Task: estimate the HSE06 result for interstitial Ti in wurtzite AlN [P63mc] (charge +2, 2 unpaired electrons).
Answer: smallest eigenvalue of the on-site force-constant matrix of Ti 22.1 eV/Å², on-site force constant of Ti along the intermediate principal axis 26.1 eV/Å² and maximum principal value of the onsite force-constant tensor Φ$_{ii}$ of the titanium atom 26.1 eV/Å²